Relaxed structures from a DFT study of these cases:
- an O vacancy with added S near the interface of amorphous HfO2 on amorphous Al2O3
- an O vacancy near the interface of amorphous HfO2 on amorphous Al2O3

They can include metastable forms and reference structures, such as a clean host or a free molecule. Learned potentials proposed many of the starting structures, and made any amorphous part.

A periodic cell (Al52Hf40O157S, charge +2), relaxed in r2SCAN:
250
Lattice="11 0 0 0 11 0 0 0 23.3476" pbc="T T T"
Al 7.782 5.736 0.006
Al 3.296 7.173 0.041
O 0.739 4.518 0.156
Hf 0.047 6.561 0.258
Hf 1.191 9.502 0.34
Hf 4.679 2.284 0.448
O 9.653 3.102 0.525
O 3.751 5.463 0.546
O 2.419 0.171 0.557
O 7.102 7.249 0.662
Hf 8.16 1.854 0.813
Hf 4.506 9.997 1.009
Hf 8.056 8.941 1.078
O 1.74 7.618 1.193
O 10.048 8.243 1.156
O 4.409 7.844 1.347
O 8.584 10.99 1.482
O 7.478 4.973 1.608
O 0.958 1.935 1.672
Hf 5.369 5.822 1.835
O 6.314 9.822 1.811
O 5.063 3.752 1.95
O 4.417 1.133 2.022
O 10.18 5.65 2.028
Hf 0.052 3.762 2.138
O 0.888 9.879 2.359
Hf 2.326 0.721 2.741
O 7.073 1.785 2.654
O 3.45 9.94 2.735
O 1.666 4.419 2.967
Hf 2.897 8.011 3.112
Hf 10.668 8.352 3.141
O 8.452 9.045 3.168
Hf 8.455 5.29 3.336
O 3.93 6.305 3.337
Hf 7.39 10.897 3.348
O 6.604 6.477 3.509
O 9.544 3.501 3.556
Hf 5.272 2.626 3.658
O 1.177 7.182 3.695
O 3.442 1.851 4.103
O 9.44 6.993 4.194
O 1.225 0.871 4.423
O 7.08 4.007 4.359
O 8.935 0.571 4.511
O 4.507 4.251 4.55
Hf 2.592 5.14 4.516
Hf 7.479 7.968 4.737
O 6.351 9.768 4.72
O 10.786 9.17 4.987
Hf 8.37 2.531 5.055
O 3.197 8.396 5.079
O 6.433 1.614 5.21
Hf 10.739 0.127 5.469
O 1.85 3.527 5.502
Hf 5.774 5.578 5.515
O 7.791 6.074 5.73
O 5.749 7.586 5.857
Hf 2.597 1.631 6.039
O 1.39 6.094 6.007
Hf 4.649 9.319 6.01
O 4.16 0.278 6.051
Hf 10.536 7.239 6.1
O 10.273 2.098 6.185
O 10.086 5.163 6.176
O 8.578 8.66 6.229
O 3.868 5.654 6.575
O 1.392 0.053 6.817
O 4.271 2.819 6.792
O 8.15 3.23 6.921
Hf 0.682 4.196 6.981
Hf 5.619 1.317 7.213
O 0.924 8.231 7.343
O 9.879 10.682 7.418
O 6.311 5.061 7.45
Hf 8.417 5.16 7.491
Hf 2.624 7.007 7.537
O 7.686 0.896 7.616
Hf 7.905 9.896 7.582
O 5.86 10.178 7.652
O 1.634 2.504 7.81
O 9.559 6.999 7.886
O 3.709 8.743 7.869
Hf 9.428 1.827 8.077
Hf 4.639 4.219 8.2
Hf 0.64 9.992 8.35
O 10.158 3.829 8.413
O 1.519 5.45 8.393
O 3.863 0.92 8.583
O 5.864 2.69 8.87
O 4.04 6.016 9.194
O 10.978 0.884 9.383
O 8.395 9.287 9.359
Hf 4.314 10.118 9.389
Hf 2.201 1.763 9.608
O 3.287 3.596 9.647
O 8.47 5.478 9.595
O 2.124 10.452 9.699
Hf 9.46 7.412 9.866
O 0.019 8.739 9.931
O 8.868 2.297 10.016
O 5.774 8.556 9.952
O 2.295 7.382 10.161
O 5.911 0.124 10.318
Hf 2.219 5.269 10.252
Hf 9.759 4.09 10.393
O 0.926 3.688 10.482
Hf 4.41 7.352 10.724
Hf 5.543 2.192 10.845
O 10.773 6.066 10.864
Hf 7.207 9.732 11.009
O 3.702 1.501 11.196
O 3.675 9.194 11.22
Hf 10.21 0.917 11.319
Hf 1.577 9.057 11.346
O 5.374 4.045 11.419
O 8.262 7.902 11.445
O 1.284 1.44 11.631
O 8.328 0.251 11.76
O 10.197 2.858 12.108
O 3.383 5.838 12.06
O 10.985 10.157 12.111
Al 0.963 3.163 12.216
O 5.742 6.712 12.151
Al 0.111 6.288 12.59
Al 2.791 1.176 12.71
O 6.516 1.918 12.671
Al 5.091 5.148 12.711
S 8.523 5.455 12.671
Al 7.192 7.427 12.813
O 1.313 7.528 12.797
O 0.947 4.811 12.984
O 6.743 9.196 12.957
O 2.14 10.431 13.235
Al 8.09 1.201 13.338
O 2.313 2.858 13.394
O 9.609 6.462 13.472
O 4.277 0.599 13.618
Al 2.716 6.64 13.615
O 9.865 0.78 13.651
Al 0.344 10.664 13.888
O 6.2 4.292 14.005
O 3.595 8.16 13.985
Al 5.639 1.515 14.184
Al 3.616 10.001 14.265
O 8.523 2.631 14.407
Al 7.893 4.202 14.367
O 4.368 5.728 14.385
O 7.013 0.43 14.603
Al 1.559 4.089 14.669
O 6.77 7.274 14.655
Al 6.808 9.691 14.667
O 0.883 1.183 14.92
Al 10.234 2.086 14.93
Al 4.919 7.518 15.008
O 1.976 5.851 15.082
O 10.793 9.614 15.206
O 10.831 3.813 15.25
O 5.179 9.435 15.324
Al 5.103 4.39 15.383
O 5.124 2.568 15.584
O 8.183 9.156 15.643
O 8.316 5.152 15.804
O 3.148 10.834 15.786
Al 8.156 7.33 15.909
Al 2.235 1.352 16.03
O 2.449 3.238 15.997
O 9.913 7.037 16.191
O 9.674 1.194 16.356
Al 10.213 5.158 16.397
Al 9.28 10.402 16.393
Al 0.012 8.419 16.497
O 4.297 7.191 16.62
Al 2.247 6.239 16.839
O 5.773 4.835 16.967
Al 4.298 10.26 17.074
O 1.591 7.899 17.16
Al 5.508 2.255 17.344
O 0.685 5.476 17.331
O 7.225 2.832 17.423
Al 7.585 4.687 17.417
O 7.303 7.074 17.469
O 5.363 0.575 17.643
Al 8.536 1.659 17.595
O 10.304 9.642 17.639
O 7.992 10.989 17.619
O 2.513 1.544 17.741
Al 2.511 3.371 17.82
Al 5.556 7.526 17.812
O 9.513 4.384 17.906
O 3.161 5.139 17.929
O 5.444 9.223 18.015
O 2.885 10.059 18.206
O 4.385 3.118 18.495
Al 4.856 4.927 18.555
Al 6.717 10.322 18.634
Al 2.06 8.641 18.711
O 1.107 3.522 18.933
Al 0.125 5.049 19.029
O 7.586 5.135 19.144
O 9.148 2.055 19.169
O 5.269 6.547 19.205
Al 10.649 10.359 19.235
Al 2.646 0.5 19.27
Al 7.975 7.006 19.294
O 7.569 8.89 19.445
O 0.812 0.629 19.518
O 9.699 6.894 19.495
Al 8.788 3.837 19.62
O 0.641 8.986 19.699
O 1.094 6.259 19.956
O 3.035 7.918 19.952
O 6.685 0.426 20.128
Al 0.929 2.292 20.196
O 2.686 1.986 20.309
O 5.312 4.43 20.334
O 9.423 10.765 20.405
Al 8.248 1.266 20.55
Al 3.921 3.19 20.46
O 10.243 4.25 20.545
Al 10.97 7.551 20.473
O 3.756 10.649 20.536
Al 2.663 6.317 20.799
O 7.801 3.029 20.871
Al 5.714 6.109 21.02
O 7.238 7.032 21.011
O 2.936 4.536 21.139
Al 7.225 8.783 21.172
Al 3.958 8.893 21.151
Al 5.262 0.304 21.278
O 5.035 2.237 21.461
O 5.633 9.389 21.551
Al 6.361 3.496 21.668
O 4.302 6.976 21.736
O 0.441 2.421 21.914
O 0.052 8.092 22.18
Al 9.54 10.632 22.151
O 8.489 1.027 22.327
Al 10.363 3.888 22.357
O 6.4 5.115 22.432
O 1.923 6.362 22.448
O 8.363 9.323 22.436
O 9.44 5.558 22.729
O 3.099 8.98 22.791
Al 2.492 4.574 22.925
O 0.087 10.964 22.886
O 5.164 0.388 23.058
O 2.809 2.806 23.241
Al 1.328 1.554 23.279
O 6.609 2.731 23.316

A periodic cell (Al52Hf40O157S, charge +3, net moment 1 μB), relaxed in r2SCAN:
250
Lattice="11 0 0 0 11 0 0 0 23.3476" pbc="T T T"
Al 3.305 7.167 0.049
O 0.752 4.521 0.159
Hf 0.062 6.563 0.228
Hf 1.191 9.5 0.365
Hf 4.699 2.318 0.46
O 9.675 3.104 0.534
O 2.434 0.169 0.575
O 3.759 5.464 0.566
O 7.09 7.255 0.662
Hf 8.184 1.854 0.826
Hf 4.518 10.002 0.977
Hf 8.08 8.931 1.089
O 1.723 7.605 1.23
O 10.069 8.243 1.152
O 4.412 7.835 1.36
O 8.572 10.976 1.486
O 7.521 4.999 1.604
O 0.969 1.929 1.685
Hf 5.417 5.839 1.811
O 6.31 9.804 1.82
O 4.452 1.169 2.04
O 5.105 3.776 1.965
Hf 0.076 3.766 2.12
O 10.252 5.711 2.067
O 0.922 9.822 2.401
Hf 2.349 0.712 2.745
O 7.148 1.793 2.72
O 3.492 9.951 2.712
O 1.71 4.377 2.953
Hf 2.978 8.015 3.108
Hf 10.773 8.177 3.105
O 8.45 9.013 3.169
Hf 8.464 5.287 3.349
Hf 7.375 10.858 3.332
O 4.022 6.316 3.407
O 9.545 3.494 3.517
O 6.628 6.504 3.491
Hf 5.278 2.629 3.661
O 1.316 7.058 3.731
O 3.457 1.82 4.128
O 9.479 6.981 4.214
O 7.057 3.99 4.323
O 1.238 0.851 4.419
O 8.942 0.489 4.489
Hf 2.56 5.178 4.489
O 4.459 4.221 4.576
Hf 7.518 7.967 4.74
O 6.418 9.772 4.814
Hf 8.37 2.459 4.949
O 10.847 9.069 4.955
O 3.244 8.464 5.053
O 6.411 1.604 5.222
Hf 10.756 0.045 5.411
Hf 5.729 5.583 5.433
O 1.859 3.55 5.513
O 7.801 6.016 5.619
O 5.787 7.579 5.881
Hf 2.593 1.638 6.026
O 4.164 0.273 6.121
O 10.273 2.015 6.1
O 10.132 5.138 6.097
O 1.41 6.107 6.08
Hf 10.544 7.237 6.13
Hf 4.672 9.305 6.062
O 8.629 8.562 6.292
O 3.881 5.674 6.63
O 1.413 0.032 6.8
O 4.264 2.808 6.845
O 8.178 3.157 6.831
Hf 0.729 4.223 7.007
Hf 5.621 1.312 7.221
O 6.325 4.997 7.333
Hf 8.417 5.082 7.29
O 0.902 8.214 7.4
O 9.896 10.639 7.393
O 7.696 0.866 7.6
Hf 2.62 6.988 7.613
Hf 7.897 9.875 7.569
O 5.863 10.17 7.728
O 1.62 2.494 7.818
O 9.557 6.833 7.945
O 3.696 8.734 7.905
Hf 9.468 1.766 7.983
Hf 4.67 4.245 8.198
O 10.146 3.815 8.348
Hf 0.686 10.014 8.338
O 1.526 5.444 8.478
O 3.894 0.923 8.683
O 5.878 2.695 8.936
O 4.059 6.011 9.271
O 0.024 0.859 9.361
O 8.384 9.308 9.37
Hf 4.305 10.096 9.447
O 8.246 5.325 9.46
Hf 2.177 1.74 9.63
O 3.306 3.56 9.639
O 2.128 10.428 9.745
Hf 9.5 7.51 9.843
O 8.924 2.206 9.923
O 0.024 8.741 9.945
O 5.768 8.542 10.013
O 2.273 7.342 10.247
Hf 9.763 4.013 10.313
Hf 2.309 5.226 10.316
O 5.853 0.088 10.465
O 0.907 3.741 10.503
S 6.989 4.838 10.468
Hf 4.428 7.351 10.831
Hf 5.425 2.139 10.881
O 10.382 5.99 10.932
Hf 7.213 9.695 11.071
Hf 10.162 0.925 11.293
O 3.596 1.478 11.251
O 3.651 9.165 11.289
O 8.266 7.781 11.411
Hf 1.532 9.037 11.41
O 5.138 3.994 11.589
O 1.187 1.494 11.68
O 8.282 0.288 11.761
O 10.094 2.931 12.034
O 10.929 10.169 12.095
Al 0.861 3.233 12.246
O 3.337 5.906 12.171
O 5.836 6.698 12.228
O 6.451 1.958 12.669
Al 10.633 6.207 12.683
Al 2.691 1.231 12.775
Al 5.088 5.199 12.839
O 0.939 7.481 12.802
Al 7.395 7.298 12.931
O 0.744 4.875 13.037
O 6.925 9.115 12.996
O 2.084 10.429 13.226
Al 8.066 1.326 13.318
O 8.915 6.022 13.335
O 2.237 2.959 13.377
O 9.846 0.865 13.61
Al 2.415 6.697 13.569
O 4.182 0.666 13.688
O 6.502 4.545 13.914
Al 0.288 10.71 13.873
O 3.43 8.119 13.999
Al 5.612 1.522 14.187
Al 8.222 4.552 14.204
O 8.592 2.845 14.251
Al 3.558 9.996 14.275
O 4.468 5.678 14.491
O 7.016 0.461 14.568
Al 1.556 4.104 14.711
O 6.764 7.276 14.736
Al 6.817 9.696 14.666
O 0.868 1.213 14.893
Al 10.206 2.158 14.913
Al 4.849 7.49 14.982
O 1.987 5.85 15.084
O 5.138 9.421 15.19
O 10.755 9.665 15.193
O 10.824 3.861 15.295
Al 5.452 4.476 15.349
O 5.257 2.688 15.524
O 8.167 9.188 15.689
O 3.08 10.796 15.809
O 8.387 5.205 15.873
O 2.402 3.193 16.012
Al 8.155 7.356 15.965
Al 2.188 1.338 16.064
O 9.953 7.087 16.125
O 9.617 1.243 16.306
Al 9.274 10.435 16.397
Al 10.251 5.211 16.453
Al 0.037 8.473 16.485
O 4.26 7.231 16.635
Al 2.324 6.282 16.835
O 5.87 4.892 17.008
O 1.609 7.94 17.148
Al 4.269 10.303 17.091
Al 5.544 2.304 17.308
O 0.735 5.53 17.351
O 7.261 2.86 17.453
Al 7.656 4.696 17.457
O 7.326 7.127 17.523
O 5.369 0.619 17.556
Al 8.554 1.683 17.62
O 10.338 9.698 17.631
O 8.02 0.014 17.657
O 2.538 1.535 17.764
Al 2.556 3.373 17.811
Al 5.56 7.551 17.806
O 3.196 5.148 17.929
O 9.58 4.415 17.962
O 5.468 9.262 17.951
O 2.907 10.073 18.25
O 4.42 3.134 18.477
Al 4.889 4.949 18.55
Al 6.733 10.334 18.641
Al 2.072 8.651 18.716
O 1.16 3.53 18.937
Al 0.187 5.043 19.033
O 9.177 2.077 19.19
O 7.634 5.154 19.181
O 5.287 6.576 19.212
Al 10.667 10.384 19.245
Al 2.659 0.513 19.302
Al 7.968 7.033 19.326
O 0.829 0.652 19.544
O 9.686 6.972 19.525
O 7.526 8.912 19.488
Al 8.834 3.861 19.657
O 0.659 9.011 19.702
O 1.101 6.281 19.971
O 3.047 7.931 19.965
O 6.684 0.455 20.128
Al 0.959 2.315 20.212
O 2.717 2.002 20.329
O 5.342 4.444 20.329
O 9.434 10.774 20.413
Al 3.95 3.21 20.458
Al 10.98 7.583 20.476
Al 8.265 1.277 20.561
O 10.302 4.258 20.565
O 3.775 10.661 20.566
Al 2.675 6.329 20.804
O 7.848 3.051 20.91
Al 5.716 6.119 21.028
O 2.96 4.551 21.148
O 7.241 7.039 21.054
Al 7.217 8.791 21.214
Al 3.963 8.904 21.172
Al 5.277 0.329 21.296
O 5.058 2.264 21.478
O 5.632 9.407 21.62
Al 6.388 3.508 21.681
O 4.309 6.988 21.751
O 0.462 2.417 21.93
O 0.082 8.115 22.187
Al 9.555 10.633 22.158
O 8.5 1.025 22.342
Al 10.383 3.879 22.363
O 6.384 5.12 22.459
O 1.936 6.367 22.459
O 8.385 9.321 22.451
O 9.451 5.557 22.737
O 3.097 8.975 22.816
Al 2.51 4.575 22.931
O 0.093 10.968 22.916
O 5.183 0.424 23.077
Al 1.344 1.552 23.29
O 6.639 2.742 23.34
O 2.821 2.81 23.258
Al 7.79 5.756 23.334

A periodic cell (Al52Hf40O157S, charge +3, net moment 1 μB), relaxed in r2SCAN:
250
Lattice="11 0 0 0 11 0 0 0 23.3476" pbc="T T T"
Al 3.318 7.162 0.036
O 0.753 4.498 0.148
Hf 0.071 6.535 0.245
Hf 1.205 9.468 0.333
Hf 4.692 2.274 0.453
O 9.67 3.093 0.523
O 2.447 0.137 0.597
O 3.775 5.45 0.551
O 7.105 7.238 0.673
Hf 8.174 1.846 0.816
Hf 4.509 10.002 1.026
O 10.077 8.222 1.149
Hf 8.08 8.923 1.075
O 1.79 7.596 1.198
O 4.412 7.84 1.363
O 8.589 10.977 1.486
O 7.51 4.96 1.585
O 0.952 1.887 1.679
Hf 5.409 5.799 1.798
O 6.327 9.803 1.791
O 4.442 1.113 2.038
O 5.09 3.738 1.957
O 10.219 5.639 2.038
Hf 0.049 3.718 2.103
O 0.941 9.809 2.374
O 7.109 1.782 2.68
Hf 2.331 0.679 2.753
O 3.513 9.909 2.84
O 1.726 4.351 2.85
Hf 2.931 7.975 3.077
Hf 10.714 8.259 3.122
O 8.456 9.012 3.155
Hf 8.466 5.258 3.317
Hf 7.394 10.873 3.316
O 3.982 6.298 3.357
O 9.551 3.469 3.535
O 6.624 6.451 3.491
O 1.248 7.096 3.624
Hf 5.267 2.597 3.659
O 3.424 1.834 4.101
O 9.44 6.959 4.181
O 1.22 0.813 4.425
O 7.086 3.992 4.358
Hf 2.559 5.093 4.4
O 8.928 0.504 4.5
O 4.483 4.218 4.539
Hf 7.467 7.953 4.703
O 6.33 9.748 4.689
Hf 8.38 2.476 5.011
O 10.804 9.094 4.953
O 6.419 1.592 5.212
O 3.144 8.225 5.265
Hf 10.734 0.052 5.455
O 1.81 3.521 5.466
Hf 5.762 5.558 5.455
O 7.794 6.079 5.724
O 5.737 7.573 5.822
O 1.319 6.075 5.867
Hf 2.559 1.63 6.024
Hf 4.686 9.34 5.994
O 4.116 0.256 6.061
O 10.255 2.009 6.123
Hf 10.384 7.232 6.12
O 10.084 5.149 6.207
O 8.576 8.642 6.211
O 3.89 5.635 6.585
O 1.379 0.036 6.836
O 4.234 2.778 6.767
O 8.174 3.167 6.892
Hf 0.759 4.267 6.989
Hf 2.598 7.181 7.086
Hf 5.604 1.303 7.194
O 0.815 8.217 7.315
O 6.292 4.988 7.373
Hf 8.376 5.094 7.445
O 9.873 10.635 7.424
O 7.676 0.844 7.625
Hf 7.901 9.857 7.609
O 5.851 10.121 7.618
O 1.674 2.539 7.815
O 9.453 6.955 7.92
O 3.661 8.764 7.864
Hf 9.452 1.768 8.017
Hf 4.589 4.242 8.133
O 10.236 3.782 8.346
O 1.723 5.552 8.314
Hf 0.639 9.983 8.381
O 3.89 0.894 8.657
O 5.836 2.664 8.794
O 0.017 0.869 9.363
O 8.389 9.293 9.408
Hf 4.267 10.06 9.415
O 4.256 5.935 9.485
Hf 2.208 1.76 9.627
O 8.401 5.349 9.552
O 3.391 3.542 9.67
O 2.109 10.426 9.739
O 8.935 2.252 9.941
Hf 9.438 7.411 9.885
O 0.027 8.676 9.945
O 5.753 8.577 10.033
Hf 2.365 5.324 10.194
O 5.901 0.11 10.347
Hf 9.84 4.069 10.274
O 1.003 3.81 10.48
O 2.312 7.342 10.465
Hf 5.51 2.055 10.733
Hf 4.431 7.389 10.919
S 6.822 4.378 11.02
O 10.485 6.017 10.977
Hf 7.23 9.697 11.085
O 3.666 1.515 11.245
Hf 10.169 0.982 11.298
O 3.655 9.257 11.29
Hf 1.521 9.056 11.432
O 8.258 7.813 11.46
O 1.234 1.531 11.641
O 5.3 4.112 11.623
O 8.268 0.329 11.742
O 10.165 2.982 12.016
O 10.918 10.211 12.084
Al 0.932 3.295 12.218
O 3.372 5.85 12.263
O 5.814 6.779 12.316
O 6.402 1.968 12.637
Al 10.654 6.227 12.728
Al 2.719 1.251 12.75
O 0.919 7.526 12.886
Al 5.047 5.323 12.956
Al 7.399 7.336 12.976
O 6.926 9.16 13.025
O 0.768 4.896 13.09
O 2.07 10.452 13.226
Al 8.042 1.349 13.3
O 2.273 2.97 13.379
O 8.917 6.051 13.362
O 9.831 0.898 13.594
Al 2.39 6.705 13.591
O 4.176 0.664 13.693
Al 0.276 10.738 13.868
O 6.468 4.573 13.954
O 3.438 8.132 14.006
Al 5.591 1.544 14.178
O 8.575 2.878 14.209
Al 8.204 4.585 14.21
Al 3.536 10.012 14.278
O 7.003 0.498 14.564
O 4.471 5.721 14.606
Al 1.548 4.116 14.717
Al 6.808 9.734 14.693
O 6.762 7.311 14.774
O 0.849 1.236 14.891
Al 10.191 2.187 14.894
Al 4.84 7.529 15.036
O 1.988 5.86 15.114
O 5.127 9.454 15.234
O 10.739 9.693 15.191
O 10.811 3.875 15.307
Al 5.445 4.484 15.404
O 5.246 2.699 15.535
O 8.159 9.218 15.711
O 3.059 10.8 15.813
O 8.377 5.21 15.887
O 2.391 3.201 16.017
Al 8.151 7.386 15.991
Al 2.173 1.345 16.061
O 9.944 7.104 16.136
O 9.596 1.27 16.288
Al 9.284 10.459 16.397
Al 10.241 5.219 16.46
Al 0.035 8.489 16.477
O 4.247 7.28 16.688
Al 2.31 6.287 16.855
O 5.872 4.906 17.047
Al 4.282 10.288 17.073
O 1.597 7.947 17.15
Al 5.539 2.298 17.316
O 0.721 5.537 17.366
O 5.368 0.616 17.542
O 7.252 2.867 17.465
Al 7.658 4.705 17.477
O 7.33 7.128 17.548
Al 8.554 1.7 17.62
O 10.344 9.713 17.628
O 8.034 0.029 17.669
O 2.531 1.538 17.762
Al 2.547 3.373 17.814
Al 5.564 7.559 17.844
O 3.192 5.15 17.939
O 9.57 4.417 17.969
O 5.484 9.27 17.981
O 2.92 10.068 18.243
O 4.413 3.131 18.485
Al 4.881 4.947 18.569
Al 6.756 10.331 18.65
Al 2.078 8.653 18.714
O 1.153 3.53 18.941
Al 0.18 5.047 19.042
O 9.181 2.082 19.193
O 7.638 5.157 19.205
O 5.285 6.57 19.237
Al 10.671 10.38 19.244
Al 2.665 0.508 19.291
Al 7.989 7.028 19.339
O 0.833 0.644 19.538
O 9.707 6.952 19.536
O 7.567 8.91 19.489
Al 8.834 3.86 19.667
O 0.662 9.007 19.705
O 1.113 6.272 19.977
O 3.049 7.925 19.964
O 6.692 0.454 20.128
Al 0.96 2.305 20.207
O 2.716 1.992 20.327
O 5.347 4.429 20.337
O 9.442 10.779 20.413
Al 3.953 3.193 20.454
Al 0 7.575 20.483
Al 8.27 1.276 20.559
O 10.302 4.255 20.569
O 3.774 10.657 20.562
Al 2.686 6.317 20.803
O 7.851 3.045 20.921
Al 5.728 6.112 21.032
O 2.969 4.535 21.147
O 7.253 7.037 21.063
Al 7.234 8.789 21.207
Al 3.972 8.902 21.161
Al 5.28 0.31 21.291
O 5.055 2.244 21.479
O 5.646 9.399 21.581
Al 6.383 3.497 21.68
O 4.317 6.979 21.752
O 0.461 2.4 21.925
O 0.109 8.102 22.198
Al 9.568 10.635 22.155
O 8.5 1.015 22.341
Al 10.391 3.868 22.354
O 8.402 9.316 22.446
O 6.391 5.112 22.459
O 1.943 6.344 22.458
O 9.462 5.557 22.732
O 3.114 8.975 22.802
Al 2.513 4.556 22.927
O 0.115 10.959 22.902
O 5.172 0.385 23.075
Al 1.344 1.523 23.285
O 6.624 2.724 23.333
O 2.818 2.785 23.26
Al 7.799 5.746 23.328
